Task: estimate the HSE06 result for the point defect Ti_Ge in tetragonal germanium(IV) oxide (ground-state configuration in each charge state) (remark: not checked against measurements).
Answer: ΔEf (q = 0) at a hydrostatic volume change ΔV/V0 = -1.5% 78 meV, ΔEf (q = 0) at a hydrostatic volume change ΔV/V0 = +1.5% -73 meV, strain-induced shift in formation energy under -2% in-plane biaxial strain on (001), charge state q = 0 126 meV, strain-induced shift in formation energy under +2% in-plane biaxial strain on (001), charge state q = 0 -88 meV, change in defect formation energy at -1% strain under uniaxial stress along [100], charge state 0 15 meV and change in defect formation energy at +1% strain under uniaxial stress along [100], charge state 0 -15 meV

Q: What does ωB97M-V/SMD//B3LYP-D4 give for the aqueous cleavage of the Zn-O bond of Zn(OH)(H2O)2-OIn(OH)2(H2O) (a cluster model of an oxide of In, Ga, Zn or Sn, such as IGZO or ITO) by HF (3 further explicit waters, etchant at 1 mol/L, a path on which the metal first binds the new group) (remark: this method missed its lab check; the change with temperature is unreliable; the metal has fewer neighbors than in many solids, so may react far more easily than its film; the metal may hold too few waters; ωB97M-V's barriers on metals are below measured ones; forms with a further bridge, which can be much lower, were left out)?
A: The overall free-energy barrier ΔG‡ (80 °C, largest climb from the reactants or any earlier minimum) is 36.6 kJ/mol and the base-10 logarithm of the per-bond Eyring rate in s⁻¹ at 80 °C and an etchant concentration of 1 mol L⁻¹ is 7.5.

Task: estimate the harmonic transition-state theory on RPBE//rev-vdW-DF2 result for the reaction OH* → H* + O* on Si-terminated C54-TiSi2(111).
Answer: log10 kf(200 °C) in s⁻¹ 6.6, log10 kf(300 °C) in s⁻¹ 7.7, log10 kf(400 °C) in s⁻¹ 8.5 and log10 of the reverse rate constant in s⁻¹ at 300 °C, per site at unit coverages 3.3

Task: estimate the r²SCAN + transition-state theory result for interstitial H in amorphous In-Ga-Zn oxide (In:Ga:Zn = 2:1:3) (162-atom sample no. 1) (remark: a learned potential made the glass; the activation energy is too high, to judge by measurements).
Answer: log10 diffusion coefficient (cm²/s) of the defect with charge +1 at T = 100 °C -19.9, log10 diffusion coefficient (cm²/s) of the defect with charge +1 at T = 200 °C -16.1, log10 diffusion coefficient (cm²/s) of the defect with charge +1 at T = 300 °C -13.5 and log10 diffusion coefficient (cm²/s) of the defect with charge +1 at T = 400 °C -11.8

Task: estimate the DLPNO-CCSD(T)/CBS//B3LYP-D4 plus ωB97M-V/SMD solvation result for the reaction of Si(OH)2F-OH with the HF2⁻ ion in water that breaks the Si-O bond (microsolvated by 3 extra waters, 1 mol/L etchant, associative route) (remark: this method missed its lab check).
Answer: relative Gibbs energy of the pre-reactive complex (25 °C, separated reactants as zero) 6.8 kJ/mol, Gibbs energy of activation for TS1 measured from the separated reactants (Si-F formation and H transfer, 25 °C) 35.6 kJ/mol, ΔG(INT1, adduct) at 25 °C relative to separated reactants 3.8 kJ/mol, free energy at 25 °C of the second activated complex (2 hydrogen transfers) relative to the sum of the individual reactant free energies 30.8 kJ/mol, G(INT2, adduct) − G(separated reactants) at 25 °C 21.2 kJ/mol and G(TS3, Si-O breaking) − ΣG(isolated reactants) at 25 °C 26.5 kJ/mol

Task: estimate the r2SCAN result for S at the coincidence interface of Cu(111) with Al-terminated wurtzite AlN(0001) (one solute atom per 0.72 nm², matched at 13:9 surface cells, rotated by 13.9°, AlN strained by -2.2% and -2.2%) (remark: this method missed its lab check; an idealized interface, with no sites tried inside the AlN; the conductor would break within itself first).
Answer: Rice-Wang change in work of separation per solute atom, solute on the Cu fracture surface (negative if embrittling) -0.84 eV and ΔW_sep per unit area, solute staying with the Cu slab on separation -0.19 J/m²

Task: estimate the ωB97M-V/C-PCM//B3LYP-D4 result for the aqueous oxidation of the Si-Si bond of SiF-Si at a corner of a ten-atom cage cut from silicon and capped with H, as on a (111) face (a cluster model of silicon) by H2O2 (stepwise oxidation mechanism, 3 additional explicit waters, etchant concentration 1 mol/L) (remark: this method missed its lab check).
Answer: relative Gibbs energy of the pre-reactive complex (25 °C, separated reactants as zero) 35.5 kJ/mol, G(adduct intermediate) − G(separated reactants) at 25 °C 86.7 kJ/mol, Gibbs free energy change from the free reactants to the second transition state (Si–O bond forms as the Si–Si and O–O bonds break, with 2 hydrogen transfers) at 25 °C 96.6 kJ/mol and ΔGPC relative to isolated reactants (T = 25 °C) -472.7 kJ/mol

Task: estimate the r²SCAN ΔSCF on r²SCAN+rVV10 geometries result for an O atom (in HO2; bonded to O, and to 2 Hf of the surface) of reacted H2O2 (split into HO2 (on Hf) and H (on O)) on bare monoclinic-phase HfO2 (-111) substrate (surface coverage 0.76 nm⁻²) (remark: its lab check passed, but had no case like this; other products may be lower; less sure, as electrons probably drifted into a level that the hole pulls down).
Answer: binding energy Eb of the oxygen 1s level with respect to the vacuum level of the surface without adsorbates (calibrated to one measured line) 537.36 eV, ΔBE(O 1s) vs. the substrate peak 1.88 eV and O 1s final-state shift vs. the substrate line 0.53 eV